Simulation summary

With PBEsol ΔSCF on r²SCAN+rVV10 geometries, we obtain for a Cl atom (bonded to Hf; one of 3 alike) of intact adsorbed HfCl4 on amorphous HfO2 with 6.7 F per nm² (coverage 0.84 per nm²) (remark: not checked against measurements; one small patch, and a learned potential made the glass; the surface is metastable, as it has a lower form; a bond of the surface opens) a core-level Cl 2p3/2 binding-energy shift (relative to Cl bonded to Hf in gaseous HfCl4) of -2.06 eV. Calculations on a Cl atom (bonded to Si of the surface; one of 2 alike) of reacted PCl3 (split into P (on Co and Si), 2 × Cl (on Si) and Cl (on Co and Si)) on bare CoSi2(111) slab whose topmost trilayer is Si–Co–Si (surface concentration Γ = 0.91 nm⁻²) with RPBE ΔSCF on r²SCAN+rVV10 geometries (remark: not checked against measurements; other products may be lower) yield a core-level Cl 2p3/2 binding-energy shift (relative to Cl bonded to P in gaseous PCl3, after adding the adsorbate-free surface's work function) of -2.86 eV. With HSE06 ΔSCF on r²SCAN+rVV10 geometries, we obtain for a Cl atom (bonded to Hf, and to Si of the surface; Cl-Hf 2.65 Å, Cl-surface Si 2.21 Å) of intact adsorbed HfCp2Cl2 on dried amorphous SiO2 surface with strained, exposed Si and a free OH density of 1.4 nm⁻² (surface concentration Γ = 0.69 nm⁻²) (remark: not checked against measurements; one small patch, and a learned potential made the glass; the surface is metastable, as it has a lower form) a core-level Cl 2p3/2 binding-energy shift (relative to Cl bonded to Hf in gaseous HfCp2Cl2) of 1.84 eV.